First-principles data

| compound | space group | system | functional | remark | calculated QP gap at the G0W0 level [eV] |
|---|---|---|---|---|---|
| ordered SrNdGa0.75Al0.25O4 | P1, no. 1 | against: CdTe | G₀W₀@r²SCAN | 4f levels left out | 6.00 |
| YScRh2Te2 | I-42d, no. 122 | - | G₀W₀@r²SCAN | - | 0.77 |
| ordered Sn0.5Ge0.5OF2 | P-1, no. 2 | - | G₀W₀@r²SCAN | - | 5.98 |
| Na3Li(SO4)2 | P-1 | - | G₀W₀@r²SCAN | - | 9.51 |